Simulation summary

When O interstitial in amorphous InGaZnO₄ (cooling rate 270 K/ps) (at a site where it rests at charge 0 as a peroxide ion, with O bonded to Zn at 2.02 Å, Ga at 2.06 Å, and O bonded to Ga at 1.98 Å, Zn at 2.03 Å) is calculated with HSE06 (relaxed in HSE06) (remark: a learned potential made the glass; not checked against measurements, and a related check on crystals missed; one site in one model; includes a lasting rearrangement of the glass), the E_c − ε(0/-) is 1.11 eV, the E_c − ε(-/2-) is 1.39 eV, the ε(0/2-) − E_v is 1.43 eV, the ε(0/-) − E_v is 1.57 eV and the ε(-/2-) − E_v is 1.29 eV.